Formula & Symmetry & Case & Method & Remark & Result \\
\hline
gas-phase reaction In(NMe2)(OH)2 → In(OH)2 + NMe2 & - & - & r²SCAN-D4//PBE0-D3(BJ) & not checked against measurements & bond dissociation enthalpy, ΔH_298 189.5 kJ mol⁻¹ \\
rhombohedral barium titanate & R3m & Fe substituting for Ba & DD-RSH-CAM & this method missed its lab check on levels & zero-phonon energy for hole capture at a centre of charge 0 2.87 eV; lattice relaxation energy for hole capture by the 0 charge state 1.12 eV; mean phonon energy of the q → q + 1 hole-capture transition with q = 0 65 meV; lower-bound estimate of the Huang–Rhys parameter S for hole trapping in charge state 0 17.2; classical activation energy for non-radiative capture of a hole by the defect with charge 0 0.69 eV; PL band maximum ħω_max for radiative capture of a VBM hole in charge state 0 1.75 eV \\
a free-standing (111) film of 3 cation layers cut from non-polar orthorhombic (Pbcn) HfO2 & - & indexed on a 4.9 × 5.7 × 5.2 Å cell, bare & r²SCAN+rVV10 & not checked against measurements; it may have no barrier to the lower form; only metastable & interlayer spacing between cation layers 1 and 2 (numbered from the surface, averaged over both faces) 3.016 Å \\
TiN (titanium nitride) & Fm$\bar{3}$m & (100) cleavage, titanium and nitrogen in the top layer of each fracture surface, split between planes spaced 2.12 Å apart & DFT-r2SCAN & - & number of broken bonds per unit area 22.3 per nm²; elastic stiffness C′_33 (x′_3 along the plane normal) 629 GPa \\